HfPt7 (space group Fm-3m) was studied in GFN1-xTB (tight binding), where its lowest optical phonon at the zone centre (negative if imaginary) equals 57.92 cm⁻¹.
ZrNiSn half-Heusler was studied in GGA-PBEsol, where its lowest optical phonon at the zone centre (negative if imaginary) equals 198.8 cm⁻¹ and its birefringence (extraordinary less ordinary index) equals 0.000.
CsKNa₂Mg₄P₄ (space group I4mm, tetragonal) was studied in PET-OMAD-S (machine-learned potential), where its lowest optical phonon at the zone centre (negative if imaginary) equals 56.76 cm⁻¹.
CoRu₇ (space group Fm-3m, cubic) was studied in GGA-PBEsol, where its lowest optical phonon at the zone centre (negative if imaginary) equals 113.0 cm⁻¹.
Within PET-OMat-S (machine-learned potential), Li₂MgSnTe₄ (space group I-4, tetragonal) is found to have a lowest optical phonon at the zone centre (negative if imaginary) of 40.86 cm⁻¹.
Rh₂CoRuAl₄ (space group R-3m, rhombohedral) was studied in GGA-PBEsol, where its lowest optical phonon at the zone centre (negative if imaginary) equals 149.8 cm⁻¹.
Within PET-OMat-S (machine-learned potential), Pd₄Ge (space group P-1, triclinic) is found to have a lowest optical phonon at the zone centre (negative if imaginary) of 65.80 cm⁻¹.
Mg2Nb3O8 (space group C2/m) was studied in MACE-MPA-0 (machine-learned potential), where its lowest optical phonon at the zone centre (negative if imaginary) equals -25.73 cm⁻¹.
Cd4HfSiO8 (space group P2/m) was studied in SevenNet-l3i5+D3(BJ) (machine-learned potential), where its lowest optical phonon at the zone centre (negative if imaginary) equals -163.2 cm⁻¹.
Within GGA-PBEsol, ScMnRh2 (space group P4/mmm) is found to have a lowest optical phonon at the zone centre (negative if imaginary) of 122.5 cm⁻¹.
PtPdSi2 (space group P21/m) was studied in GGA-PBEsol, where its lowest optical phonon at the zone centre (negative if imaginary) equals 65.73 cm⁻¹.
Within PET-OMAD-S (machine-learned potential), In4Al3As4Sb3 (space group R3m) is found to have a lowest optical phonon at the zone centre (negative if imaginary) of 23.83 cm⁻¹.
CsAuHgTe2 (space group Cmme) was studied in MACE-MPA-0 (machine-learned potential), where its lowest optical phonon at the zone centre (negative if imaginary) equals 10.85 cm⁻¹.
Within GGA-PBEsol, VSnO2 (space group R-3m) is found to have a lowest optical phonon at the zone centre (negative if imaginary) of 56.36 cm⁻¹.
Within DFT-LDA, MoP (space group P6₃/mmc, hexagonal) (biaxially strained by +2% in the (0001) plane) is found to have a lowest optical phonon at the zone centre (negative if imaginary) of 179.0 cm⁻¹.
BaPdP₂ (space group Cmcm, orthorhombic) was studied in PET-MAD-S 1.6 (machine-learned potential), where its lowest optical phonon at the zone centre (negative if imaginary) equals -215.6 cm⁻¹.
Within SevenNet-0 (machine-learned potential), Ta3Pd (space group Pm-3n) is found to have a lowest optical phonon at the zone centre (negative if imaginary) of 80.15 cm⁻¹.
KCdBiBr₆ (space group P312, trigonal) was studied in GGA-PBEsol, where its lowest optical phonon at the zone centre (negative if imaginary) equals 23.01 cm⁻¹, its mean electronic relative permittivity equals 3.776, its long-wavelength refractive index (mean over directions) equals 1.943 and its birefringence (extraordinary less ordinary index) equals -0.196.
Within HSE, YCo₂Mg₃ (space group P6/mmm, hexagonal) is found to have a lowest optical phonon at the zone centre (negative if imaginary) of 86.14 cm⁻¹.
Within SevenNet-l3i5+D3(BJ) (machine-learned potential), C₂H₈CdI₂N₄Te₂ (space group P2₁/c, monoclinic) is found to have a lowest optical phonon at the zone centre (negative if imaginary) of 14.34 cm⁻¹.
Within PET-OMat-S (machine-learned potential), Ag₂BiGaSe₄ (space group C2/m, monoclinic) is found to have a lowest optical phonon at the zone centre (negative if imaginary) of 48.95 cm⁻¹.
Within MACE-MPA-0 (machine-learned potential), Li₅RuO₄ (space group C2/m, monoclinic) is found to have a lowest optical phonon at the zone centre (negative if imaginary) of 127.7 cm⁻¹.
MgHgCdS₃ (space group P3m1, trigonal) was studied in GGA-PBEsol, where its lowest optical phonon at the zone centre (negative if imaginary) equals 19.98 cm⁻¹.
V4Re (space group I4/m) was studied in PET-OMat-S (machine-learned potential), where its lowest optical phonon at the zone centre (negative if imaginary) equals 173.2 cm⁻¹.
Within HSE, VPtGa (space group P6₃/mmc, hexagonal) (remark: not the ground state; doubtful) is found to have a lowest optical phonon at the zone centre (negative if imaginary) of 72.87 cm⁻¹.
Within SG4, YScTe (space group P4/nmm) is found to have a lowest optical phonon at the zone centre (negative if imaginary) of 85.68 cm⁻¹.
Within PET-MAD-S 1.6 (machine-learned potential), Mg2SnSiAs4 (space group I-42m) is found to have a lowest optical phonon at the zone centre (negative if imaginary) of 73.58 cm⁻¹.
Within GGA-PBEsol, MgPd5Cd2 (space group I4/mmm) is found to have a lowest optical phonon at the zone centre (negative if imaginary) of 108.4 cm⁻¹.
PtNi3Cu3Al (space group R3m) was studied in MACE-MPA-0 (machine-learned potential), where its lowest optical phonon at the zone centre (negative if imaginary) equals 80.20 cm⁻¹.
Within PET-OMat-S (machine-learned potential), FeRh2Ga3 (space group P4/mmm) is found to have a lowest optical phonon at the zone centre (negative if imaginary) of 85.84 cm⁻¹.
CS14 (space group R-3m) was studied in r2SCAN+D3(BJ), where its lowest optical phonon at the zone centre (negative if imaginary) equals 33.82 cm⁻¹.
Within vdW-DF-cx, tetragonal CHN (under 1 GPa pressure) is found to have a lowest optical phonon at the zone centre (negative if imaginary) of 260.0 cm⁻¹.